Formula  Case  Theory  Remark  Bi 4f BE shift referenced to the bismuth-on-germanium defect with charge +1 [eV]
α-Ge  (Bi_{Ge}–F_{i}) defect complex, at the measured lattice, charge 0, atom: Bi with 4 Ge at 2.68 to 2.80 Å, part of the defect  HSE06 ΔSCF on r2SCAN geometries  such values missed their lab check, which had only other elements; one k-point can split like atoms by about 0.3 eV; the frozen core may make Bi's shifts too large  -0.49